crystal & space group & case & theory & remark & density of states within about 0.4 eV of the Fermi energy [states/eV per atom] \\
\hline
ordered Sn$_{0.2}$Ge$_{0.2}$Si$_{0.6}$ & R3m & Sb substitutional on Sn (site 2 of 2), 1 of 6 replaced & DFT (LDA) & doubtful & 0.146 \\
NbRu$_3$Ta$_2$ & P4/mmm & neutral Ta vacancy defect, supercell of 24 atoms & DFT (PBEsol) & doubtful: the average over energy may be far from the value at the Fermi level itself, and can even change the other way & 0.743 \\
MoS$_8$TaW$_2$ & P$\bar{6}$m2 & N substitutional on S (site 4 of 4), 1 of 24 replaced & PBE+D3(BJ) & - & 0.188 \\
CuGa$_4$Ru & Pmmm & Pt substitutional on Ru, 1 of 4 replaced & WC & - & 0.343 \\